Calculated properties

crystal & system & functional & remark & result \\
\hline
thermal ALD cycle Co$_2$(CO)$_8$ → purge → SiCl$_4$ → purge → H$_2$ → purge for CoSi$_2$ on the Si-terminated (111) surface of CoSi$_2$ & doses: 10 Pa for 2 s then 100 Pa for 10 s then 100 Pa for 10 s, with 5 s purges & a mean-field microkinetic model on RPBE//rev-vdW-DF2 (worse than guessing on published processes) & this model missed its lab check; growth from the precursor alone may be false; the model has no sink for the precursor's carbon, so any that stays limits growth; unlimited, CVD-like growth from an endless supply of gas, off the film's composition & net Co gain per ALD cycle at a substrate temperature of 400 °C 7.8 atoms/nm²; net Si gain per ALD cycle at a substrate temperature of 400 °C 0.00 atoms/nm² \\
thermal ALD of CoSi on the cobalt/silicon-terminated (100) face of CoSi with Co(acac)3 in the first half-cycle and SiH$_3$Cl in the second & doses: 10 Pa for 2 s then 100 Pa for 10 s, with 5 s purges, acac: acetylacetonate & a mean-field microkinetic model on r²SCAN+rVV10//rev-vdW-DF2 (worse than guessing on published processes) & this model missed its lab check; the model has no sink for the precursor's carbon, so any that stays limits growth; the slab's lower magnetic state isn't used; no growth of CoSi, with solid SiO2 favoured; that may be false, as this functional puts deposition too far uphill & net Co gain per ALD cycle at a substrate temperature of 100 °C 0.00 atoms/nm²; net Si gain per ALD cycle at a substrate temperature of 100 °C 0.00 atoms/nm²; net Co gain per ALD cycle at a substrate temperature of 300 °C 0.00 atoms/nm²; net Si gain per ALD cycle at a substrate temperature of 300 °C 0.00 atoms/nm² \\